Computed values

[r2SCAN+rVV10] tetragonal As2Ba2Ca2O in I4/mmm: shear modulus = 34.3 GPa, E = 84.2 GPa, Poisson's ratio ν = 0.23, mass density = 4.65 g/cm³, modulus of hydrostatic compression = 51.1 GPa, universal anisotropy index A^U = 0.55
[DFT (r2SCAN)] tetragonal Co2TaY in P4/mmm: main component V_zz of the EFG tensor at Y = -8.43 ×10²¹ V/m², η of the EFG at Y = 0.00, main component V_zz of the EFG tensor at Ta = 15.1 ×10²¹ V/m², η of the EFG at Ta = 0.00, absolute value of the nuclear quadrupole coupling constant of tantalum = 1156 MHz, highest pure quadrupole resonance frequency of tantalum = 248 MHz
[r2SCAN+rVV10] NbS3 in P21/m: average volume of niobium atoms by Bader partitioning = 11.6 Å³, average volume of sulfur atoms by Bader partitioning = 20.4 Å³
[DFT (r2SCAN)] EuMgCdP2 in P3m1: average volume per atom = 22.7 Å^3/atom
[DFT (r2SCAN)] Cs2Sb3O(PO4)3 in P-1: P 3p orbital occupancy per atom = 1.1, normalized first moment of the occupied P 3p projected density of states about the VBM = -5.45 eV, O 2p orbital occupancy per atom = 5.0, normalized first moment of the occupied O 2p projected density of states about the VBM = -3.26 eV
[hybrid DFT (HSE06)] monoclinic ordered SnBr0.5Cl1.5 in C2/m: calculated smallest direct gap = 3.35 eV, calculated band-gap energy (incl. SOC) = 3.23 eV, calculated E_g^dir (with SOC) = 3.30 eV
[r2SCAN shifted to the HSE06 gap] tetragonal Ba2BrGdO3 in P4/nmm: refractive index n (λ → ∞) = 1.91, clamped-ion dielectric permittivity ε(∞) = 3.64, index of refraction at 589 nm = 1.94, long-wavelength birefringence = 0.035, birefringence at a wavelength of 589 nm = 0.037, Abbe no. = 38
[DFT (r2SCAN)] TaSi in Immm: product of resistivity and electron mean free path along the least favourable axis = 59.3 ×10⁻¹⁶ Ω m²
[r2SCAN+rVV10] K4BeAs2 in R-3m: electron density-of-states effective mass = 0.29 m_e, effective density of states at the conduction band edge at 300 K = 3.9e+18 cm⁻³, energy distance from the lowest conduction band to the next = 1.87 eV, hole effective mass m_p* = 4.6 m_e, m*_DOS,h = 16 m_e, valence band effective density of states N_v at 300 K = 1.6e+21 cm⁻³
[DFT (r2SCAN)] Na2ZrSi4O11 in C2/c: main component V_zz of the EFG tensor at Zr = 7.51 ×10²¹ V/m², η of the EFG at Zr = 0.43, absolute value of the nuclear quadrupole coupling constant of zirconium = 32.0 MHz, highest pure quadrupole resonance frequency of zirconium = 9.27 MHz
[DFT (r2SCAN)] CrPd6Sb in P4/mmm: average volume per atom = 15.5 Å^3/atom
[DFT (r2SCAN)] monoclinic CoFePt3 in P2_1/m: average volume of iron atoms by Bader partitioning = 9.7 Å³, average volume of cobalt atoms by Bader partitioning = 10.2 Å³, average volume of platinum atoms by Bader partitioning = 16.7 Å³